Computed values

Calculations on Li2MnTa3O8 (lithium manganese tantalum oxide) (R3m) (uniaxial strain ∥ [0001]: +2%) with PBEsol yield a mean ε_trans of -0.471 %.